formula, symmetry, case, experiment, theory, E_surf [J/m2]
EuRh2P2, I4/mmm, "(101) facet, top layer a half layer of Eu, then Rh", -, r²SCAN, 1.23
NdGa2, P6/mmm, "(10-11) facet, top layer Ga, then Nd", -, r²SCAN, 1.10
Rh2B, Pnma, "(100) surface, ending in B over Rh", -, r²SCAN, 2.01
Er3CuSiS7, P6_3, "(11-20) facet, top layer Er, then ErS", -, r²SCAN, 0.92
BaMg4Si3, P4/mmm, "(102) facet, top layer Mg, then Si", -, r²SCAN, 0.76
SrCuTeF, P4/nmm, "(102) facet, top layer CuF, then Te", -, r²SCAN, 0.37
GeAs2Te4, R-3m, "(0001) facet, top layer Te, then As", -, r2SCAN+rVV10, 0.17
Zr3Ru4In, R-3m, "(0001) surface, ending in half a plane of In over Ru", -, r²SCAN, 2.21
Ga2Al3O8, C2/m, "(001) facet, top layer a half layer of Al, then Ga", -, r²SCAN, 1.12
SrMgZnGe2, I-4m2, "(001) facet, top layer a half layer of Sr, then Ge", -, r²SCAN, 0.78
KNaGdNbO5, P4/nmm, "(100) surface, ending in 2 O over KNaGdNbO", -, r²SCAN, 0.83
CaPt2Al2, I4/mmm, "(001) surface, ending in half a plane of Ca over Pt", -, r²SCAN, 1.33
Sc3CS2, Immm, "(001) facet, top layer S, then Sc", -, r²SCAN, 0.87
iron ditelluride, Pa-3, "(110) facet, top layer a half layer of Te, then FeTe and Te", -, r²SCAN, 0.44
LuBiO2, R-3m, "(01-12) facet, top layer O, then LuBi", -, r²SCAN, 0.78
TbRhO3, Pnma, "(010) facet, top layer a half layer of Rh, then O", -, r²SCAN, 2.35
Ca3NiMnO6, R-3c, "(11-20) surface, ending in 2 Ca over 2 O", -, r2SCAN+U, 1.21
YCoGe, Pnma, "(001) facet, top layer Y, then Ge", -, r²SCAN, 1.64
ZrNb5C5, C2/m, "(010) surface, ending in ZrNb5C5 over ZrNb5C5", -, r²SCAN, 1.77
Ca2Sn2S5, Cmc21, "(100) surface, ending in Ca2Sn2S5 over Ca2Sn2S5", -, r2SCAN+rVV10, 0.75
orthorhombic calcium titanate, -, "(100) facet, top layer 2 O, then Ca", -, r²SCAN, 1.19
BaMnSbF, P4/nmm, "(102) facet, top layer MnF, then Sb", -, r2SCAN+rVV10, 0.65
L12 NbRu3, -, "(111) facet, top layer NbRu3, then NbRu3", -, r²SCAN, 2.41
PtZn2Al6, Immm, "(100) surface, ending in PtZn2Al6 over PtZn2Al6", -, r²SCAN, 1.29
W3NiB3, Cmcm, "(001) facet, top layer a half layer of Ni, then WB", -, r²SCAN, 3.48
n = 2 Ruddlesden–Popper Sr3Ti2O7, -, "(101) facet, top layer a half layer of O, then TiO, O and Sr", -, r²SCAN, 1.25
hcp cobalt, -, "(0001) facet, top layer Co, then Co", "Co (β (HCP), P63/mmc): mean surface energy 2.1 J/m²", r²SCAN, 2.18
Ba2LaAlTe5, Cmc2_1, "(100) facet, top layer a half layer of Ba2LaAlTe5, then Ba2LaAlTe5", -, r2SCAN+rVV10, 0.70
CuCdAlS3, Cm, "(010) facet, top layer CuCdAlS3, then CuCdAlS3", -, r²SCAN, 0.50
Pd2Al, Pnma, "(001) surface, ending in Pd over Al", -, r²SCAN, 1.74
Ca2Au2Pb, P4/mbm, "(201) facet, top layer Au, then Ca", -, r²SCAN, 0.65
rock-salt SnTe, Fm-3m, "(110) surface, ending in half a plane of SnTe over SnTe", -, r2SCAN+rVV10, 0.41